First-principles data

r2SCAN predicts that the C–H complex (C_O–H_i) in baddeleyite-type HfO2 (at the O site with 3 Hf neighbors (average distance 2.08 Å), spin moment 0 μB in the +3 charge state and 1 μB in the +2 charge state, with the +2 charge state in a metastable structure) (remark: it has rearranged away from the named sites; one charge is never the lowest (negative U); from an extrapolated curve; such values missed their lab check) has an E_rel (q = +2, from the q = +3 geometry) of 0.86 eV and a Huang–Rhys factor for lattice relaxation after the charge-state change +3 → +2, evaluated in charge state +2 of 26.